rhombohedral SnGe₃O₆ (R3) (at a pressure of 1 GPa) was studied in optB88-vdW, where its theoretical VBM–CBM gap equals 2.90 eV.